MACE-MPA-0 (machine-learned potential) gives Sc2CdHgIn2C4 [P-4m2] (1 + 1 superlattice) an E_form of 0.84 eV/atom.